Simulation summary

reaction Ru(C2H5)Cp(CO)2* + O* → Ru(CH3CH)Cp(CO)2* + OH* on Ru(10-15); RPBE//rev-vdW-DF2 (remark: this method puts whole depositions too far uphill); ΔEr (each adsorbed species calculated separately) -0.08 eV
low-density a-InGaZnO4 model with ρ = 5.24 g·cm⁻³, Zn atom (bonded to 4 O; 3.26 Å from the defect) at an O vacancy (charge 0; the missing O was bonded to 2 In and 1 Zn; nearest metals In at 1.6 Å, In at 1.7 Å, Zn at 2.2 Å, Ga at 3.2 Å and Zn at 3.3 Å); LAK on r2SCAN geometries (remark: such values missed their lab check; a learned potential made the glass); ⁶⁷Zn quadrupolar coupling constant C_Q 27.5 MHz
freestanding HfO2 membrane with (011) faces and 8 cation layers, derived from the monoclinic P21/c polymorph, εxx = εyy = +1.5%, clean slab; r2SCAN+rVV10 (remark: not checked against measurements); average bond length in cation layer 1 from the surface (averaged over both surfaces) 2.062 Å; average bond length in cation layer 2 from the surface (averaged over both surfaces) 2.123 Å; average bond length in cation layer 3 from the surface (averaged over both surfaces) 2.126 Å; average bond length in cation layer 4 from the surface (averaged over both surfaces) 2.133 Å
loss of Cl⁻ from AsF2Cl on gas-phase electron attachment to leave neutral AsF2; r2SCAN-D4//ωB97X-D3(BJ) (remark: not checked against measurements); thermodynamic threshold (T = 0 K) -0.04 eV